Calculated properties

1. Sr2AlO3H [I4mm], +1.5% biaxial strain in the (110) plane: r²SCAN strain normal to the (110) plane -0.434 %
2. Y₄FeRuNi₂ [#139], -2.25% biaxial strain in the (110) plane: r²SCAN strain normal to the (110) plane 1.413 %
3. BaCaMg [I4mm], +1% biaxial strain in the (110) plane: r²SCAN strain normal to the (110) plane -0.390 %
4. Ti₆Nb₄CoPd [#139], +1.5% biaxial strain in the (110) plane: GGA-PBEsol strain normal to the (110) plane -2.076 %
5. TiWCu [#129], +3.6% biaxial strain in the (110) plane: r²SCAN strain normal to the (110) plane -2.744 %
6. ScGaAlN₃ [#107], +3% biaxial strain in the (110) plane: HSE strain normal to the (110) plane -2.231 %
7. TiAl3-type Pd3In [I4/mmm], +1% biaxial strain in the (110) plane: r²SCAN strain normal to the (110) plane -1.104 %
8. D022 VAl3 [I4/mmm], +0.5% biaxial strain in the (110) plane: r²SCAN strain normal to the (110) plane -0.116 %
9. SrAl₂S₄ [#97], +0.8% biaxial strain in the (110) plane: r²SCAN strain normal to the (110) plane -0.539 %
10. MnCo2Ga3 [P4/mmm], -1.2% biaxial strain in the (110) plane: r²SCAN strain normal to the (110) plane 0.837 %
11. HfThCl₈ [#119], +1% biaxial strain in the (110) plane: r²SCAN strain normal to the (110) plane -0.846 %
12. MgZnTe₂ [#122], -1% biaxial strain in the (110) plane: HSE strain normal to the (110) plane 0.853 %
13. ScAlN₂ [#115], +2% biaxial strain in the (110) plane: r²SCAN strain normal to the (110) plane -2.892 %
14. HfSiO₄ [#141], -2% biaxial strain in the (110) plane: HSE strain normal to the (110) plane 2.354 %
15. RuCoNiAl₃ [#99], +2% biaxial strain in the (110) plane: r²SCAN strain normal to the (110) plane -1.110 %
16. Ca10CuAg [I4/mmm], +2.4% biaxial strain in the (110) plane: r²SCAN strain normal to the (110) plane -1.110 %
17. ZrIr₂Zn [#123], +0.75% biaxial strain in the (110) plane: r²SCAN strain normal to the (110) plane -0.549 %
18. chalcopyrite CuAlS₂ [#122], +1.5% biaxial strain in the (110) plane: HSE strain normal to the (110) plane -1.098 %
19. K₂MgGeSe₄ [#121], +2.4% biaxial strain in the (110) plane: r²SCAN strain normal to the (110) plane -1.573 %
20. D022 NbAl₃, -2.4% biaxial strain in the (110) plane: r²SCAN strain normal to the (110) plane 0.677 %
21. SrHgIn₂Ge [#107], -0.8% biaxial strain in the (110) plane: GGA-PBEsol strain normal to the (110) plane 0.997 %
22. Al₃PAs₂ [#119], +0.8% biaxial strain in the (110) plane: r²SCAN strain normal to the (110) plane -0.773 %
23. Ag₂CdSnSe₄ [#121], +4.5% biaxial strain in the (110) plane: r²SCAN strain normal to the (110) plane -4.128 %
24. NiGe [#129], -3% biaxial strain in the (110) plane: r²SCAN strain normal to the (110) plane 1.937 %